Simulation summary

At the r2SCAN meta-GGA level, ordered Hf0.5Zr0.5Nb (No. 35) shows a N(EF) with SOC of 1.37 per eV per atom and an E_coh (SOC) of 5.98 eV/atom.
At the r²SCAN+rVV10 level, GaLa4NSb (No. 63) shows a bare Drude plasma energy of 2.03 eV, a smallest eigenvalue of the unscreened plasma frequency tensor of 1.93 eV, a lowest plasmon excitation energy of 11.71 eV, an absorptance averaged over the solar spectrum in the opaque limit of 53 %, a daylight transmittance of a 10 nm film of 38 % and a width of the energy range where the principal components of Re ε differ in sign of 0.00 eV.
According to r2SCAN meta-GGA, Sr6CdSn(BO3)6 (R-3) has a main component Vzz of the EFG tensor at Sr of 6.76 ×10²¹ V/m², a ηQ(Sr) of 0.66, an abs(CQ) for Sr of 49.8 MHz, a highest pure quadrupole resonance frequency of strontium of 8.00 MHz, a main component Vzz of the EFG tensor at Cd of -3.86 ×10²¹ V/m² and a ηQ(Cd) of 0.00.
According to r2SCAN meta-GGA, Mg3N6TaTi2 (No. 12) has a main component Vzz of the EFG tensor at Ti of -0.73 ×10²¹ V/m², a ηQ(Ti) of 0.40, an abs(CQ) for Ti of 4.33 MHz, a highest pure quadrupole resonance frequency of titanium of 0.913 MHz, a main component Vzz of the EFG tensor at Ta of -3.85 ×10²¹ V/m² and a ηQ(Ta) of 0.94.